DFT results

Be3Bi on top of amorphous HfSiO4 was studied in DFT-r2SCAN (remark: a learned potential made the glass), where its vacuum work function of the electrode cleaved from the insulator equals 3.966 eV and its ideal work of separation with unrelaxed surfaces equals 1.047 J m-2.